According to DFT (PBEsol), triclinic B1 Mg1 Na1 O3 (P-1) has a conduction-band effective mass of 0.48 m_e. At the DFT-LDA level, orthorhombic In1 Pt3 (Cmmm) shows a D(E) averaged from about 0.2 eV below to about 0.2 eV above EF of 0.636 states/eV per atom, an average electron speed at the Fermi level of 4.224 10⁵ m/s and a relative energy E_rel (reference: Pm-3m structure) of 86.15 meV per atom. According to optB86b-vdW, orthorhombic Fe2 O1 Te3 Zn2 (C222) (remark: doubtful: it includes the strain energy of another functional's geometry) has a formation energy from the elements of -0.20 eV atom⁻¹. According to HSE06 hybrid DFT, orthorhombic Al1 In1 O4 Zn1 (Imma) has a theoretical bandgap of 3.87 eV.